Calculated properties

Compound  Case  Functional  Remark  Base-10 logarithm of the desorption rate constant in s⁻¹ at 200 °C  Base-10 logarithm of the desorption rate constant in s⁻¹ at 300 °C  Base-10 logarithm of the desorption rate constant in s⁻¹ at 400 °C
surface-bound Al(2,4-pentanedionate)(CH3)2 on Al3Sc (111), Al/Sc-terminated  acac: acetylacetonate  detailed balance with unit sticking on rev-vdW-DF2  this method missed its lab check on binding energies  4.1  6.9  8.8
CH3CCC(CH3)O adsorbed on Mo(110)  -  detailed balance with unit sticking on RPBE//rev-vdW-DF2  the same calculation in rev-vdW-DF2 missed its lab check on binding energies  -14.8  -8.7  -4.5
cyclo-C(CH$_2$)CHCHCHCH adsorbed on Ir(111)  -  detailed balance with unit sticking on r2SCAN+rVV10//rev-vdW-DF2  the same calculation in rev-vdW-DF2 missed its lab check on binding energies  -26.1  -18.3  -12.8
O2 adsorbed on Ru(0001)  -  detailed balance with unit sticking on optB88-vdW//rev-vdW-DF2  the same calculation in rev-vdW-DF2 missed its lab check on binding energies; some starts fell apart, so it may be short-lived  5.5  7.3  8.5
AlCl2F adsorbed on Al-terminated γ-TiAl(110)  -  detailed balance with unit sticking on optB88-vdW//rev-vdW-DF2  the same calculation in rev-vdW-DF2 missed its lab check on binding energies  -4.7  -1.0  1.7
SiH$_3$F adsorbed on C54-TiSi$_2$(111) with Si termination  -  detailed balance with unit sticking on rev-vdW-DF2  this method missed its lab check on binding energies; some starts fell apart, so it may be short-lived  11.2  12.0  12.4
MoO$_2$ adsorbate on the silicon-terminated (112) face of tetragonal-phase MoSi$_2$  -  detailed balance with unit sticking on rev-vdW-DF2  this method missed its lab check on binding energies  -45.2  -34.1  -26.4
adsorbed BH$_3$ on Cu(111)  -  detailed balance with unit sticking on r2SCAN+rVV10//rev-vdW-DF2  the same calculation in rev-vdW-DF2 missed its lab check on binding energies  -2.4  0.8  3.1
WOCl adsorbed on Si-terminated tetragonal WSi2(112)  -  detailed balance with unit sticking on optB88-vdW//rev-vdW-DF2  the same calculation in rev-vdW-DF2 missed its lab check on binding energies  -44.0  -33.1  -25.5
SiBr$_3$I on Si-terminated Mo$_3$Si(110)  -  detailed balance with unit sticking on optB88-vdW//rev-vdW-DF2  the same calculation in rev-vdW-DF2 missed its lab check on binding energies  7.5  9.1  10.2
Al(N(CH3)2)3 adsorbed on Al-terminated θ-CuAl2(001)  -  detailed balance with unit sticking on r2SCAN+rVV10//rev-vdW-DF2  the same calculation in rev-vdW-DF2 missed its lab check on binding energies  -11.1  -5.8  -2.2
SiI$_2$ on Si-terminated Mo$_5$Si$_3$(110)  -  detailed balance with unit sticking on r2SCAN+rVV10//rev-vdW-DF2  the same calculation in rev-vdW-DF2 missed its lab check on binding energies  -14.9  -9.4  -5.4
HCHO* on NiSi(010) (Ni/Si termination, cell with b < a < c)  -  detailed balance with unit sticking on RPBE//rev-vdW-DF2  the same calculation in rev-vdW-DF2 missed its lab check on binding energies  0.1  3.1  5.1
C$_2$H$_2$ adsorbed on (10$\bar{1}$1)-oriented ε-TaN terminated by nitrogen atoms  -  detailed balance with unit sticking on optB88-vdW//rev-vdW-DF2  the same calculation in rev-vdW-DF2 missed its lab check on binding energies  -20.7  -14.1  -9.5
CH$_3$C(CH$_2$)NCCH$_2$ on Si-terminated CoSi$_2$(111)  -  detailed balance with unit sticking on optB88-vdW//rev-vdW-DF2  the same calculation in rev-vdW-DF2 missed its lab check on binding energies  -4.4  -0.3  2.6
TaCl4 adsorbed on Al-terminated Al3Ta(110)  -  detailed balance with unit sticking on rev-vdW-DF2  this method missed its lab check on binding energies; the program warned about an electronic state  -16.5  -10.5  -6.3
AlCl3 adsorbed on Al/Ni-terminated NiAl(110)  -  detailed balance with unit sticking on r2SCAN+rVV10//rev-vdW-DF2  the same calculation in rev-vdW-DF2 missed its lab check on binding energies  -2.4  0.8  3.0
Al(N(CH3)2)2Cl adsorbed on Al-terminated Al3Ti(110)  -  detailed balance with unit sticking on optB88-vdW//rev-vdW-DF2  the same calculation in rev-vdW-DF2 missed its lab check on binding energies  -9.6  -4.5  -1.0
CH$_2$NH on Si-terminated NiSi$_2$(111)  -  detailed balance with unit sticking on RPBE//rev-vdW-DF2  the same calculation in rev-vdW-DF2 missed its lab check on binding energies  9.7  11.0  11.9
CH3NCH2 adsorbed on Si-terminated IrSi(011) (axes b < a < c)  -  detailed balance with unit sticking on RPBE//rev-vdW-DF2  the same calculation in rev-vdW-DF2 missed its lab check on binding energies  9.2  10.6  11.6
MoO$_2$/β-Mo$_2$N(001) (mixed Mo/N termination)  -  detailed balance with unit sticking on optB88-vdW//rev-vdW-DF2  the same calculation in rev-vdW-DF2 missed its lab check on binding energies  -47.1  -35.7  -27.7
adsorbed SiHCl$_3$ on W(110)  -  detailed balance with unit sticking on rev-vdW-DF2  this method missed its lab check on binding energies; some starts fell apart, so it may be short-lived  10.8  11.6  12.2
Rh(MeCp)(chd) adsorbed on Rh(211)  chd: 1,3-cyclohexadiene  detailed balance with unit sticking on r2SCAN+rVV10//rev-vdW-DF2  the same calculation in rev-vdW-DF2 missed its lab check on binding energies; the slab's lower magnetic state isn't used  -20.9  -14.0  -9.1
PF$_3$ on the mixed cobalt/silicon-terminated CoSi (100) surface  -  detailed balance with unit sticking on RPBE//rev-vdW-DF2  the same calculation in rev-vdW-DF2 missed its lab check on binding energies  3.8  6.0  7.5
SiI$_3$N(CH$_3$)$_2$ on Si-terminated NbSi$_2$(10$\bar{1}$2)  -  detailed balance with unit sticking on r2SCAN+rVV10//rev-vdW-DF2  the same calculation in rev-vdW-DF2 missed its lab check on binding energies  8.8  10.5  11.7
HMe-amd adsorbed on Ru/Si-terminated CsCl-type RuSi(110)  HMe-amd: N,N'-dimethylacetamidine  detailed balance with unit sticking on rev-vdW-DF2  this method missed its lab check on binding energies  4.7  7.0  8.5
AlH2(acac) adsorbed on Al/Ir-terminated IrAl(110)  acac: acetylacetonate  detailed balance with unit sticking on r2SCAN+rVV10//rev-vdW-DF2  the same calculation in rev-vdW-DF2 missed its lab check on binding energies; a bond is so stretched that an adsorbate may be little more than its pieces  -27.2  -19.4  -13.9
adsorbed CH$_2$CO on Ni(111)  -  detailed balance with unit sticking on rev-vdW-DF2  this method missed its lab check on binding energies  3.0  5.5  7.2
cyclo[C(CH$_2$CH$_3$)(SiH$_3$)CHCHCHCH] adsorbed on the Ni-terminated (100) surface of δ-Ni$_2$Si (lattice axes b < a < c)  -  detailed balance with unit sticking on RPBE//rev-vdW-DF2  the same calculation in rev-vdW-DF2 missed its lab check on binding energies  4.6  7.3  9.1
AlH2Cp adsorbed on Al/Co-terminated CoAl(110)  -  detailed balance with unit sticking on RPBE//rev-vdW-DF2  the same calculation in rev-vdW-DF2 missed its lab check on binding energies  -4.9  -0.7  2.2